DFT results

r2SCAN meta-GGA predicts that the (110) surface of Ce3Ag4Sn4 [Immm] has a work function of 3.01 eV.
r²SCAN+rVV10 gives the Sc-Mg compound Sc4Mg [C2/m] a volume of 24.3 Å³/atom.
r2SCAN meta-GGA predicts that a (10-1) slab of zirconium selenide (Zr2Se3) [C2/m] has a work function of 4.01 eV.
r²SCAN+rVV10 predicts that the (01-11) surface of Co2Ga2Ge [P-3m1] (no spin) has a work function of 4.68 eV.
r²SCAN+rVV10 predicts that Sc2Pt9Sb [P4/mmm] has a formation energy of -0.82 eV/atom.
r2SCAN meta-GGA predicts that lithium lanthanum germanide (Li2LaGe2) [I4/mmm] has a volume of 20.6 Å³/atom.
HSE06 with spin-orbit coupling predicts that Ga4SnSb2Te [I-42m] has an excess of the least direct gap over the band gap by HSE06 with spin-orbit coupling of 0.00 eV and a narrowing of HSE06's band gap by spin-orbit coupling of 0.23 eV.
r²SCAN+rVV10 gives a neutral indium monovacancy in rubidium indium telluride (RbInTe) [P63mc] (indium-rich environment) a formation energy of 0.68 eV.
vdW-DF-cx gives ScSe2Br [P21/m] a calculated band gap of 0.50 eV.
r²SCAN+rVV10 predicts that a (001) slab of HgAu2GeTe2Se2 [C2] (remark: about 0.5 eV more on a face of like energy) has a semilocal electron affinity of 4.14 eV and a semilocal ionisation energy of 5.28 eV.
r2SCAN meta-GGA gives barium tantalum oxide (BaTa6O16) [Cm] a formation energy of -3.16 eV/atom.
HSE06 with spin-orbit coupling predicts that InAsSe [Pbam] has an excess of the least direct gap over the band gap by HSE06 with spin-orbit coupling of 0.14 eV and a narrowing of HSE06's band gap by spin-orbit coupling of 0.01 eV.
r2SCAN meta-GGA gives the Mn-Cu compound MnCu4 [I4/m] a bulk modulus of 143 GPa.
r²SCAN+rVV10, with faces that a learned potential relaxed and DFT didn't gives tantalum sulfide (Ta7S12) [Pnnm] a formation energy of a 5 nm particle, from slabs that a learned potential relaxed and DFT didn't of -1.077 eV per atom.
r²SCAN+U gives NiP4O11 [P-1] a calculated band gap of 4.61 eV.
r2SCAN meta-GGA gives Ca48MnGe7O64 [Fm-3m] a formation energy of -2.96 eV/atom.